Compound; Case; observed; Functional; Remark; Result
single Cu adatom on a single pseudomorphic layer of Ir on Ru(0001); -; -; transition-state theory on PBEsol with r2SCAN+rVV10's prefactor; "not checked against measurements; the added element's arrangement is assumed"; "hopping rate per path in the easiest direction at 25 °C 1.1e+10 s⁻¹; hopping rate per path in the easiest direction at 100 °C 3.1e+10 s⁻¹; hopping rate per path in the easiest direction at 250 °C 1e+11 s⁻¹"
boron- and gadolinium-codoped wurtzite AlN, with 16.7% and 16.7% of cation sites occupied, respectively; stress-free, one quasi-random Al32B8Gd8N48 cell; -; DFT-LDA; not checked against measurements; "a-axis lattice parameter 3.202 Å; unit-cell parameter c 4.851 Å"
a-Ga-Zn-O (cation ratio Ga:Zn = 1:5); "O atom (neighbours Zn at 1.91 Å (which has 3 O), Zn at 1.98 Å (4 O), Zn at 1.99 Å (4 O), Zn at 2.05 Å (4 O); 2.8 Å from the defect) at an O vacancy (charge +1; the missing O was bonded to 1 Ga and 2 Zn; nearest metals Ga at 1.7 Å, Zn at 1.9 Å, Zn at 2.0 Å, Ga at 3.1 Å and Zn at 3.2 Å)"; -; LAK on r2SCAN geometries; "a learned potential made the glass; this form is never the stable one in HSE06"; "s-channel spin population in the atom's projector augmented-wave sphere 0.004 electrons; p contribution to the atom's net spin in its projector augmented-wave (PAW) sphere 0.059 electrons"
corundum-type gallia; tin-for-gallium substitution (SnGa); Ga2O3 (β, C2/m): defect level below the conduction band 10 meV, or 0.01 eV (for Sn, donor, activation energy); DD-RSH-CAM + a hydrogenic model with r2SCAN's band mass; "the host's gap may be too wide; this method missed its lab check"; "(+1/0) donor level above the valence band 5.89 eV; (+1/0) donor level below the conduction band 0.02 eV"